DFT results

crystal & symmetry & case & functional & result \\
\hline
monoclinic Tl$_{3}$In$_{2}$Cl$_{2}$Br$_{3}$ & Cm, monoclinic & - & RS-DDH & calculated band gap 3.15 eV \\
orthorhombic Mg$_{3}$ZnCd & Imm2, orthorhombic & at p = 0.5 GPa & DFT (PBEsol) & lowest optical phonon at the zone centre (negative if imaginary) 50.85 cm⁻¹ \\
rhombohedral Sc$_{2}$SnO & R$\bar{3}$m, rhombohedral & - & r2SCAN+D3(BJ)-ATM & formation energy -1.87 eV per atom \\
monoclinic Cu$_{2}$SbAsS$_{8}$ & C2, monoclinic & - & rVV10 & bulk modulus 21 GPa \\